Simulation summary

tetragonal SrNi2Ga2 (P4/nmm)
functional: r2SCAN
formation energy per atom: -0.38 eV/atom

monoclinic C12H16S2 (Pc)
functional: r2SCAN+rVV10
formation energy per atom: 0.04 eV/atom

tetragonal Sr2Au3Ga4Sn (P-4m2)
functional: r2SCAN
formation energy per atom: -0.59 eV/atom

rhombohedral Ba7Ge(BO3)6 (R-3)
functional: r2SCAN
formation energy per atom: -2.90 eV/atom

MgPtCu2 (P4/mmm)
functional: r2SCAN
formation energy per atom: -0.40 eV/atom

triclinic NaPuSn2Cl8 (P-1)
functional: r2SCAN+rVV10
formation energy per atom: -1.75 eV/atom

rhombohedral BaSr2Re2O9 (R-3m)
functional: r2SCAN
formation energy per atom: -2.48 eV/atom

orthorhombic ScMg2Pd (Cmcm)
functional: r2SCAN
formation energy per atom: -0.46 eV/atom

C3H12N12O2 (P-1)
functional: r2SCAN+rVV10
formation energy per atom: -0.03 eV/atom

trigonal AgHgUBr6 (P-31c)
functional: r2SCAN+rVV10
formation energy per atom: -1.00 eV/atom

tetragonal MgIr2Si2 (I4/mmm)
functional: r2SCAN
formation energy per atom: -0.66 eV/atom

monoclinic Rb3La2InS6 (C2/m)
functional: r2SCAN+rVV10
formation energy per atom: -1.79 eV/atom

monoclinic La5Ni2Au5 (C2/m)
functional: r2SCAN
formation energy per atom: -0.72 eV/atom

tetragonal Ca2Pt4Ge3Sb (P-4m2)
functional: r2SCAN
formation energy per atom: -0.79 eV/atom

orthorhombic CaMg2Zn (Cmcm)
functional: r2SCAN
formation energy per atom: -0.18 eV/atom

orthorhombic YSc3 (Pmmn)
functional: r2SCAN
formation energy per atom: 0.03 eV/atom

CsRbVSe3 (C2/m)
functional: r2SCAN+rVV10
formation energy per atom: -1.26 eV/atom

Sc2AgSe (Cmcm)
functional: r2SCAN
formation energy per atom: -1.01 eV/atom

Ca3Ni7C2 (R-3m)
functional: r2SCAN
formation energy per atom: -0.14 eV/atom

monoclinic Rb3TlAc2O6 (C2/m)
functional: r2SCAN
formation energy per atom: -2.16 eV/atom

BaCe3S6 (P21/m)
functional: r2SCAN+rVV10
formation energy per atom: -2.34 eV/atom

orthorhombic Pd2ZrGe (Cmcm)
functional: r2SCAN
formation energy per atom: -0.76 eV/atom

monoclinic Ag5AuTe4 (C2/m)
functional: r2SCAN+rVV10
formation energy per atom: -0.01 eV/atom

Cu2OI (I-42d)
functional: r2SCAN
formation energy per atom: -0.35 eV/atom